Computed values

HfTi3CN3 in Pm-3m
functional: HSE
formation energy: -1.63 eV per atom

theta-MnN in I4/mmm, -3% uniaxial strain along [110]
functional: EV93
net magnetic moment: 0.00 μB per atom

B2 CoAl
functional: mBEEF
computed band gap: 0.00 eV
expt.: band gap 0 eV (metallic, no gap)

monoclinic GaNbO4 in C2/m, no. 12, under biaxial strain of +3% in the (010) plane
functional: r²SCAN
remark: without LO-TO splitting
highest zone-center phonon frequency: 873 cm⁻¹

YScInN3 in Imm2, -1.5% biaxial strain in the (001) plane
functional: PET-OMat-S (machine-learned potential)
energy relative to the unstrained cell: 6.602 meV/atom
mean in-plane stress, positive in tension: -5.457 GPa

hexagonal RbKNaAs in P63mc, no. 186
functional: MS-PBEl
computed band gap: 0.46 eV

cubic CsLiSO4 in F-43m, no. 216, cell parameters taken from CsLiSeO4
functional: AM05
static dielectric constant: 12.2

tetragonal IrAgCu2 in P4/mmm, no. 123
functional: GGA-PBEsol
remark: without LO-TO splitting
highest zone-center phonon frequency: 231 cm⁻¹

Cd2Al in P-62m
functional: GGA-PBEsol
elastic constant C44: 4.52 GPa
Poisson's ratio (Hill average): 0.465
longitudinal speed of sound in a polycrystal: 3.050 km/s
transverse speed of sound in a polycrystal: 0.780 km/s
elastic Debye temperature: 97.30 K

cubic AgGaC4N4 in P-43m, no. 215
functional: vdW-DF3-opt2
formation energy: 0.44 eV per atom

orthorhombic TiZr2N in Immm, no. 71, cell parameters taken from HfZr2N
functional: PET-MAD-S 1.6 (machine-learned potential)
lowest optical phonon at the zone centre (negative if imaginary): 148.2 cm⁻¹

orthorhombic Pt3Rh in Cmmm, no. 65
functional: r²SCAN
volume: 14.9 Å³ per atom